Calculated properties

Ba2CdSeO6 in Fm-3m / MACE-MPA-0+D3(BJ) (machine-learned potential) / longitudinal speed of sound in a polycrystal 5.157 km/s / transverse speed of sound in a polycrystal 2.883 km/s / elastic Debye temperature 396.9 K
cubic Ni2ZrSc in Fm-3m, on the lattice of ScZrRu2 / AM05 / magnetic moment 0.00 μB/atom
TaMoSSe3 in P3m1 / r2SCAN+D3(BJ) / volume 20.6 Å³/atom
K3BAsP in Cc / r2SCAN (remark: doubtful) / electron effective mass 0.69 m_e